Calculated properties

crystal & space group & system & theory & remark & result \\
\hline
CrTiMo2N4 & P2/m & - & DFT-PBEsol & - & calculated energy band gap 0.00 eV \\
GaIn4BP6 & Cm & - & DFT-PBEsol & - & harmonic mean of the directional hole effective masses 0.133 m0 \\
NiCs3F5 & P4/mbm & - & MACE-MPA-0 (machine-learned potential) & without LO-TO splitting & ω_max(Γ) 473 1/cm \\
Ga3Li & Pm-3m & -2.4% biaxial strain in the (111) plane & DFT-r2SCAN & - & near-Fermi-level density of states (DOS, window half-width ≈ 0.2 eV) 0.304 states/eV per atom; strain energy per atom 5.530 meV per atom; mean biaxial stress (tension positive) -2.533 GPa \\
FeBaO3 & Pm-3m & spins ferromagnetic & BLYP & - & near-Fermi-level density of states (DOS, window half-width ≈ 0.4 eV) 0.274 states/eV per atom; near-E_F spin polarization -15.49 %; maximum local spin moment 2.938 μ_B \\
MoW2Si6 & C222 & -0.75% uniaxial strain along [100] & DFT-PBEsol & - & calculated energy band gap 0.00 eV \\
BaCrSb2 & I4/mmm & at 4.5 GPa & DFT-PBEsol & - & net spin moment 0.00 μB per atom \\
AlGa2InO6 & R3 & -0.5% biaxial strain in the (0001) plane & WC & - & electron band mass 0.24 m0 \\